Simulation summary

Q: What does DFT (PBE) give for HfZr3Ti2N6 (space group Amm2)?
A: The mean atomic volume is 11 Å³ per atom.

Q: What does SevenNet-0+D3(BJ) (machine-learned potential) give for MgZn₆O₇ (space group R3m)?
A: The lowest zone-centre optic mode frequency (negative when imaginary) is 41.16 1/cm.